DFT results

Calculations on the band of the O-H stretch of OH bonded to two Al (2 modes per cell) at the reacting site after the step O-SiMe3* + ZnEt2 → O-ZnEt* + SiMe3Et (earlier: SiMe3(NMe2) binds at O-H and loses NMe2 as HNMe2) on hydroxylated α-Al2O3(0001), with 15.3 bridging OH per nm² (1.4 nm² cell) with rev-vdW-DF2 (remark: such values missed their lab check in r2SCAN+rVV10; the product may have lower forms) yield an intensity-weighted ⟨ν̃_harm⟩ of 3736 1/cm.
With HSE06, we obtain for interstitial H near the interface of SiO2 on relaxed Si0.75Ge0.25(001) (Si0.75Ge0.25, 0.2 Å from interface 1, bonding to Si: 2 at charge +1, 1 at charge -1) (remark: one site in one model; its depth differs with its charge; this method missed its lab check) a thermodynamic charge transition level ε(+1/-1) referenced to the Si0.75Ge0.25 valence band maximum of 0.68 eV, a (+1/-1) charge transition level below the CBM of Si0.75Ge0.25 of 0.33 eV, a Fermi level above the amorphous SiO2 VBM at which charge states +1 and -1 have equal formation energy of 4.83 eV and an E_CBM(a-SiO2) − ε(+1/-1) of 2.64 eV.
Calculations on an O atom (bonded to 3 In; 3.95 Å from the defect) at interstitial H (charge +1; as a hydroxyl; nearest metals Ga at 2.4 Å, In at 2.6 Å, In at 2.6 Å, In at 2.7 Å and In at 2.9 Å) in amorphous indium-gallium oxide (1:1 In:Ga) with LAK on r2SCAN geometries (remark: such values missed their lab check; a learned potential made the glass) yield a C_Q (e²qQ/h) of ¹⁷O of 6.38 MHz.
With r²SCAN, we obtain for Ag solute in Pd2Si in P-62m (rich limits from the elemental reference phases or the onset of spontaneous vacancy formation, neglecting secondary compound phases) (remark: this method missed its lab check) an activation energy for Pd-vacancy-mediated diffusion at equilibrium under Pd-rich conditions, referenced to the most stable site of 4.05 eV and a Si-rich equilibrium activation enthalpy of diffusion via V_Pd, with its most stable site as the zero of energy of 1.74 eV.
Calculations on aqueous [Cr(C2H3N3)2(H2O)4]³⁺ (octahedral, quartet, ligand bound by 2 ring N, protonated at ring N ×2; ligand, in any protonation state: 1,2,4-triazole) with B3LYP-D4/C-PCM with no outer waters yield a highest harmonic vibrational frequency of 3787 1/cm.
With HSE06//r2SCAN+rVV10, we obtain for the reaction O(surface) + 2 HBr(g) → 2 Br(surface) + H2O(g) on hexagonal La2O3(0001), initially bare, with 1.7 O per nm² each replaced by 2 Br (1.20 nm² surface cell) (remark: not checked against measurements) an average reaction energy from zero to this coverage of -2.69 eV and an average reaction energy from 0.8 per nm² to this coverage of -2.70 eV.
With transition-state theory on r2SCAN+rVV10, we obtain for the reaction Si-Si + H2S → Si-SH + H-Si of one molecule with one Si-Si bond in hydrogenated amorphous Si network (H12Si108) in which 10% of the atoms are H (single bond picked as typical, 2.29 Å, attacked Si with 1 H and 3 Si, leaving Si with 4 Si, bond angles to it 103°, 113° and 123°) (remark: not checked against measurements; a learned potential made the glass; the attacked bond doesn't fully break; no tunnelling or back reaction) a base-10 logarithm of the ZPE-inclusive rate prefactor in s⁻¹ at 25 °C of 14.6, a log10 of the first-order rate constant in s⁻¹ at 400 °C for a molecule adjacent to the bond of 2.6, a base-10 logarithm of the ZPE-inclusive rate prefactor in s⁻¹ at 400 °C of 13.4, a log10 of the first-order rate constant in s⁻¹ at 900 °C for a molecule adjacent to the bond of 6.9 and a base-10 logarithm of the ZPE-inclusive rate prefactor in s⁻¹ at 900 °C of 13.1.
Calculations on the reaction AlCl2* + F* + SiCl4(g) → AlCl3* + SiFCl3(g) at a top Al atom (originally bonded to 6 F) on 6-fold site of α-AlF3(01-12) (1.92 nm² surface cell) with ωB97M-V//r2SCAN+rVV10 (remark: not checked against measurements; a state may be metastable) yield a reaction energy of the ligand uptake step of 0.71 eV.
Calculations on an ordered monolayer of the amine C8H19N (R-NH2 → RNH2*, R = octyl) on unmodified aluminum (111) with rev-vdW-DF2 (remark: not checked against measurements; a thicker slab binds a little more weakly; a small difference, which magnifies errors) yield an incremental reaction energy per added molecule (3.63 → 4.15 nm⁻², negative if exothermic) of -0.8 eV and an incremental reaction energy per added molecule (4.15 → 4.84 nm⁻², negative if exothermic) of -0.9 eV.
Calculations on the reaction Si-H* + Al(OiPr)3 → Si-Al(OiPr)2* + iPrOH (ligand exchange on a hydrogen-ended surface) on Si(100)-2×1 slab with the dangling bond of every dimer atom saturated by one H (1.18 nm² supercell) with transition-state theory on HSE06-D3(BJ)//r2SCAN+rVV10 (remark: not checked against measurements; crowded by its periodic images; the products lie above the transition state) yield a log10(kf/s⁻¹) at 100 °C starting from the adsorbed pre-reaction complex of 1.9, a log10(kf/s⁻¹) at 200 °C starting from the adsorbed pre-reaction complex of 4.2, a log10(kf/s⁻¹) at 300 °C starting from the adsorbed pre-reaction complex of 5.8 and a log10(kf/s⁻¹) at 400 °C starting from the adsorbed pre-reaction complex of 6.9.
Calculations on W_n (n = 2) on an α-cristobalite SiO2(101) slab with 4.9 surface Si-H bonds per nm² (before reaction with the surface) with r2SCAN+rVV10 (remark: this method missed its lab check; rests on an intact structure that is metastable against reacting with the surface) yield an E_upright/heaped − E_flat of 0.05 eV.
Calculations on interstitial F in Nb4N3 in I4/mmm (another low site, F next to 6 Nb and 5 N, 1.90 Å from the nearest ideal Nb site) with PBEsol on rescaled r2SCAN geometries (remark: not checked against measurements; the lowest interstitial has a host atom off its site, which may take a high barrier to reach) yield a relative energy E_rel with respect to the site most favoured by r2SCAN (F with 6 Nb and 6 N neighbours, host N pushed off its lattice site, no zero-point correction) of 0.24 eV.